DFT results

Within ωB97M-V/SMD//B3LYP-D4, the second transition state in the aqueous cleavage of the Si-O bond of Si(CH2SiH3)(OH)2-OSiH3 (a cluster model of a low-k film or a silane's monolayer) by water (helped by H3PO4) (3 further explicit waters, etchant at 1 mol/L, associative path; at this point: Si-O breaks and H transfer) is found to have a Si-O Wiberg bond order (bond to the leaving group) of 0.34, an IAO atomic charge at the Si centre of 1.78 e and an IAO charge on the leaving O of -0.84 e.

A Ga atom (neighbours O at 1.83, 1.86 and 1.87 Å; H at 1.57 Å; nearest metal Ga at 2.98 Å; 1.57 Å from the defect) at an O vacancy holding one H (charge -1; as H on metal; the missing O was bonded to 2 Ga and 1 Zn; nearest metals Ga at 1.7 Å, Zn at 2.0 Å, Ga at 2.5 Å, Zn at 3.0 Å and Ga at 3.1 Å) in amorphous Ga-Zn oxide (Ga:Zn = 2:1) was studied in LAK ΔSCF on r2SCAN geometries (remark: not checked against measurements; a learned potential made the glass; metals trap two of the electrons; without the cell's charged background, about 0.2 eV higher per unit of positive charge), where its Ga 2p core-level shift (CLS) from the mean Ga binding energy in the pristine film equals -0.07 eV.

Within RPBE//r2SCAN+rVV10, the ligand transfer F* + SiBr4 → Br* + SiFBr3, which hands Br to a top Hf atom (originally bonded to 6 F) on (100) facet of HfF₄ (1.52 nm² surface cell) (remark: not checked against measurements) is found to have an adsorption energy before reaction (negative if bound) of 0.69 eV, a reaction energy with products still adsorbed, relative to the separated reactants of 0.69 eV and a ΔEr between separated reactants and separated products, surface in its lowest-lying structure found of -0.06 eV.

Within HSE06, a Ge dangling bond (backed by two Si and one Ge) with N in place of the Ge near the interface of SiO2 on relaxed Si0.5Ge0.5(001) (1.4 Å from interface 1 on the Si₀.₅Ge₀.₅ side) (remark: one site in one model) is found to have a net magnetic moment (spin only) in charge state -1 of 1 Bohr magnetons, a shortest bond length of the N atom, to Si, charge state -1 of 1.708 Å, a net atomic charge on the N atom from IAO population analysis, charge state -1 of -1.03 e and a peak single-atom spin from Hirshfeld population analysis, on Ge, in the -1 charge state of 0.33 Bohr magnetons.

Within ωB97M-V/C-PCM//B3LYP-D4, the NH₃-assisted Si-Ge hydrolysis step in aqueous etching of SiGe (modeled by the Si(GeH₃)₃-GeH₃ cluster) (3 additional explicit water molecules, 1 M etchant, associative mechanism) (remark: this method missed its lab check) is found to have a free energy of the product complex with respect to the isolated reactants at 25 °C of -2.6 kJ mol⁻¹.

Within RPBE on r2SCAN geometries, W interstitial migration in zirconium disilicide (Cmcm, no. 63) (lattice parameters ordered b > a > c) (remark: not checked against measurements) is found to have a migration energy in the (010) plane of 3.12 eV, an upper bound on the 3D migration barrier of 5.51 eV and a dissolution energy of W at the rate-limiting saddle point (reference: bulk tungsten) of 5.06 eV.

Within r2SCAN, a K-for-Ir substitution (K_Ir) in iridium(IV) oxide (P4₂/mnm, no. 136) is found to have a Bader charge on K of 0.83 e, a K site moment, m(K) of 0.03 Bohr magnetons, a relaxation volume of 12.0 Å3 and a minimum K-O distance of 2.21 Å.

An In atom (bonded to 6 O; 3.13 Å from the defect) at an O vacancy holding two H (charge 0; as two H on metals; the missing O was bonded to 1 In and 2 Ga; nearest metals Ga at 2.1 Å, In at 2.1 Å, Ga at 2.4 Å, Ga at 3.2 Å and In at 3.7 Å) in amorphous In-Ga-Zn oxide (In:Ga:Zn = 3:2:1) was studied in HSE06 on r2SCAN geometries (remark: such values missed their lab check, which had only other elements; a learned potential made the glass; the sign means little, as η is near 1), where its ¹¹⁵In nuclear quadrupole coupling constant (C_Q) equals 188 MHz.

the gas-phase ligand exchange MoO2(acac)2 + SiH(CH3)3 → MoH(O)2(acac) + Si(CH3)3(OC(CH3)(CHC(CH3)(O))) (acac: acetylacetonate) was studied in r2SCAN-D4//ωB97X-D3(BJ) (remark: not checked against measurements), where its ΔHr(T = 298 K) equals 81.4 kJ mol⁻¹.

Within r2SCAN+rVV10, wurtzite-type Zn₀.₆₇Mg₀.₃₃O containing Si at 4.17% of cation sites and charge-balancing cation vacancies at 4.17% of cation sites (zero stress, single Zn₂₈Mg₁₆Si₂O₄₈ SQS, monodomain state) (remark: this method missed its lab check) is found to have a piezoelectric modulus d33 of 17.9 pm/V, a piezoelectric modulus d31 of -7.4 pm/V, a piezoelectric modulus d15 of -10.8 pm/V and a d33,f with in-plane substrate clamping, along c of 9.40 pm/V.

a V_O defect in the vicinity of the interface between a-Al₂O₃ and the (112̄0) surface of ZnO (1.3 Å into the amorphous Al2O3 from interface 2, at a site bonded to 2 Al + 1 Zn, Fermi level at the VBM of ZnO, against O2 molecules) was studied in HISS (remark: one site in one model; not checked against measurements), where its E_f (q = 0) equals 5.87 eV.

Ca on Zr's site next to a vacancy of O in monoclinic ZrO2 (P21/c) (in its lowest form at each charge) was studied in r2SCAN (remark: the supercell may bias an open shell's anisotropy; not checked against measurements), where its rate of change of the formation energy with equibiaxial tensile strain in (001), charge -1, Fermi level at the top of the valence band equals -84 meV/% and its ∂E_form/∂ε for [100] uniaxial loading with free lateral relaxation, tensile strain positive, charge -1, Fermi energy at the VBM equals -79 meV/%.

the intermediate in the aqueous cleavage of the Sn-O bond of Sn(CH3)2(OH)-OSn(OH)2CH3 (a cluster model of a tin-oxo resist) by H3PO4 (3 further explicit waters, etchant at 1 mol/L, a path on which the metal first binds the new group; at this point: with the bond whole and a new group other than water on the metal) was studied in B3LYP-D4/C-PCM, where its internuclear distance of the scissile Sn–O bond to the leaving group equals 2.265 Å.

Within HSE06 ΔSCF on r2SCAN+rVV10 geometries, an Al atom (in AlCl2; bonded to 2 Cl, and to 3 O of the surface) of the adsorbed product of the step O-H* + AlCl3 → O-AlCl2* + HCl on hydroxylated monoclinic HfO₂(001) surface (7.6 bridging OH/nm²) (0.95 nm⁻² coverage) (remark: not checked against measurements; the product may have lower forms) is found to have an Al 2p3/2 core-level shift with respect to Al bound to 3 Cl atoms in gaseous AlCl₃ of -3.33 eV.

Re on Ga's site in wurtzite GaN (P63mc) (charge +1, spin 1/2, about Cs symmetry, nucleus: Ga with 4 N at 1.92 to 2.00 Å, 3.1 Å from the atom with the most spin, mean of 4 alike) was studied in HSE06, where its ⁶⁹Ga quadrupole coupling constant equals 19.7 MHz, its η equals 0.38, its spin density integrated over the atom's Voronoi cell equals 0.011 electrons, its local s-channel spin population (PAW-sphere projection) equals 0.004 electrons, its site-projected net spin of p character (PAW sphere) equals 0.008 electrons and its integrated d spin density inside the atomic PAW sphere equals 0.001 electrons.

Within ωB97M-V/SMD//B3LYP-D4 with 12 explicit outer waters, aqueous [Ti(C7H5O3)(OH)(H2O)3]²⁺ (octahedral, singlet, ligand bound by 1 carboxyl O and 1 phenolic O, protonated at carboxyl O; ligand, in any protonation state: salicylate) is found to have a total IAO charge on the outer water molecules of 0.79 e.

Within PBEsol ΔSCF on r2SCAN+rVV10 geometries, a C atom (in C6H18N3Zr; bonded to 3 H and N; one of 6 alike) of the adsorbed product of the step O-H* + Zr(NMe2)4 → O-Zr(NMe2)3* + HNMe2 on amorphous Ta2O5 with 4.7 OH per nm² (coverage 0.79 per nm²) (remark: not checked against measurements; one small patch, and a learned potential made the glass; the surface is metastable, as it has a lower form; the product may have lower forms) is found to have a ΔEB(C 1s) referenced to the mean of 8 C atoms bonded to 3 H and N in gas-phase TDMAZ of -0.77 eV.

Within LDA, SrZrO₃ (perovskite, 8 f.u. cell, 1 Ga in place of Zr, 1 F in place of O) (lowest-energy configuration found, zero stress, space group P1, pseudocubic axes a ≤ b ≤ c, single-domain response at 0 K and constant strain) (remark: the same calculation in r2SCAN+rVV10 missed its lab check; the cell is polar, so this may be a frozen ferroelectric's response) is found to have an avg. static dielectric constant κ of 30.2, a static dielectric constant ε0 in the a direction of 28.2, a static dielectric constant along b of 28.3 and a static εr along c of 34.0.

A K-for-In substitution (K_In) in AlIn₃As₄ (P4̄3m, no. 215) (chemically ordered alloy) was studied in HSE06, where its d_min(K–As), q = 0 equals 2.96 Å, its off-center distance of the K dopant, charge state 0 equals 0.85 Å, its d_min(K–As), q = -1 equals 2.88 Å, its off-center distance of the K dopant, charge state -1 equals 0.75 Å, its d_min(K–As), q = -2 equals 2.97 Å and its off-center distance of the K dopant, charge state -2 equals 0.86 Å.

Within PBEsol, Zn5/Rh(111) (most stable three-dimensional or standing geometry) is found to have a closest Zn···Zn contact within the cluster of 2.48 Å, a nearest-neighbour distance to surface Rh of 2.50 Å, a Σq_Bader over the cluster atoms of 1.03 e, a net spin magnetisation of the cluster by Hirshfeld partitioning of 0.0 Bohr magnetons and a cluster/support interaction energy with the isolated cluster kept at its adsorbed geometry (positive for attraction) of 8.82 eV.

Within ωB97M-V/C-PCM//B3LYP-D4, the aqueous oxidation of the Si-Si bond of SiF-Si across the dimer of a nine-atom cage cut from Si(100) and capped with H (a cluster model of silicon) by HO2⁻ (3 additional explicit water molecules, 1 M etchant, stepwise oxidation) (remark: this method missed its lab check; the change with temperature is unreliable; rough, as its top isn't a saddle) is found to have a log10 of the pseudo-first-order Eyring rate constant per bond in s⁻¹ at 80 °C and 1 mol/L etchant of 6.6.

The band of the Mo-O stretch of OH bonded to Mo (one mode per cell) at the reacting site before the step O-MoCl3(OH)* + H2O → O-MoCl2(OH)2* + HCl (earlier: MoCl5 binds at O-H and loses Cl as HCl, then H2O replaces the grafted group's Cl with OH, releasing HCl) on SiO₂(101) (α-cristobalite, 4.9 single silanols/nm²) (cell area 1.6 nm²) was studied in rev-vdW-DF2 (remark: such values missed their lab check in r2SCAN+rVV10; less sure, as it couples to atoms that were held), where its harm. freq. equals 703 cm^-1.

Within RPBE//r2SCAN+rVV10, the etch step CH3Cl(g) → CH3 (on 1 Ir) + Cl (on 3 Ir) (CH3Cl breaking its C-Cl bond) on Ir (111) surface, no adsorbates (1.02 nm² surface cell) (remark: not checked against measurements) is found to have an adsorption energy before reaction (negative if bound) of 0.20 eV and a reaction energy with the separated reactants as the zero of energy of -0.40 eV.

Ga_Mg + V_Mg co-doped rocksalt MgO (4 and 2 per 16 f.u.) (lowest-energy config. found, stress = 0, SG C2/m) was studied in DD-PBE0 on r2SCAN+rVV10 geometries (remark: not checked against measurements), where its calculated bandgap equals 6.71 eV.

Within PBEsol, Hf₀.₇₅Zr₀.₂₅O₂:Ge (6.25 cat%) in the monoclinic P21/c phase (no applied stress, one SQS realization with cell contents Hf₂₃Zr₇Ge₂O₆₄) (remark: not checked against measurements) is found to have a min(apc, bpc, cpc) of 5.090 Å, a middle pseudocubic lattice parameter of 5.138 Å and a longest pseudocubic lattice constant of 5.302 Å.

Within rev-vdW-DF2, Fe on Hf's site in free-standing monolayer 1T-HfSe2 (remark: depends on the cell's size; a lower bound, as the guest's own compounds aren't counted; not checked against measurements) is found to have a formation energy in charge state 0, Hf-rich conditions, with Fe in equilibrium with bcc Fe of 4.49 eV and a formation energy in charge state 0, Se-rich conditions, with Fe in equilibrium with bcc Fe of 0.67 eV.

Be solute in molybdenum (Im3̄m, no. 229) was studied in r2SCAN (remark: this method missed its lab check on differences between solutes), where its equilibrium activation energy for diffusion by the vacancy mechanism, relative to its most stable site equals 4.40 eV.

CuPd (Pm-3m) (in shear on (110) along [1-11], other stresses relaxed) was studied in r2SCAN (remark: past the first instability in r2SCAN), where its lowest phonon frequency at 7% shear strain (small-supercell wavevectors, translational modes excluded, negative if imaginary) equals -1.05 THz and its lowest phonon frequency at 8.8% shear strain (small-supercell wavevectors, translational modes excluded, negative if imaginary) equals -1.32 THz.

Within r2SCAN, interstitial O near the interface of amorphous HfO2 on amorphous InGa3Zn2O8 (1.0 Å into the amorphous InGa3Zn2O8 from interface 2, bonded to 1 Hf + 1 In + 2 O at charge +2, bonded to 2 Hf + 1 In at charge -2) (remark: one site in one model; a metastable level in HSE06; the glass itself may hold the carrier; the defect moves or rebonds away from this site; not converged with the cell's size; the same calculation in HSE06 missed its lab check) is found to have a (-1/-2) charge transition level above the VBM of amorphous InGa₃Zn₂O₈ of 0.74 eV.

An O atom (bonded to 2 In and 1 Ga; 2.80 Å from the defect) at an O vacancy (charge +2; the missing O was bonded to 3 In; nearest metals In at 2.7 Å, In at 2.7 Å, Ga at 2.8 Å, In at 2.9 Å and In at 3.2 Å) in a-InGaO (In:Ga = 1:1) was studied in r2SCAN (remark: not checked against measurements; a learned potential made the glass; without the cell's charged background, about 0.2 eV higher per unit of positive charge; with the core hole its sign may differ), where its O 1s binding energy shift in the initial-state approximation, relative to the O mean in the pristine film equals 0.07 eV and its initial-state chemical shift of the O 1s XPS binding energy from the same atom's defect-free value equals 0.27 eV.

Within DD-PBE0 on HSE06 geometries, N on C's site next to S on C's site in C (Fd-3m) (charge 0, spin 1/2, about Cs symmetry) (remark: this charge is never the stable one) is found to have an integrated spin density summed over all C sites of 0.72 electrons, an integrated spin density summed over all N sites of 0.02 electrons and an integrated spin density summed over all S sites of 0.26 electrons.

Within PBEsol, rs-AlN with 8.33 cation% Ga and 8.33 cation% Gd (no applied stress, one SQS realization with cell contents Al₄₀Ga₄Gd₄N₄₈) (remark: the same calculation in r2SCAN+rVV10 missed its lab check) is found to have a total energy difference with respect to the wurtzite phase of 322.6 meV per formula unit.